Compound; Symmetry; System; Method; Remark; Hf 4f binding energy shift with respect to the pristine bulk [eV]; Initial-state contribution to the Hf 4f core-level shift relative to the perfect crystal [eV]; Final-state term of the Hf 4f CLS (referenced to the defect-free bulk) [eV]
monoclinic HfO2; P21/c, No. 14; Mg incorporated on the Hf sublattice, charge 0, atom: Hf with 6 O at 2.04 to 2.20 Å, 3.7 Å from the defect; r2SCAN ΔSCF; "such values missed their lab check, which had only other elements; the frozen core may make Hf's shifts 10 to 20% too large"; 0.09; 0.08; 0.01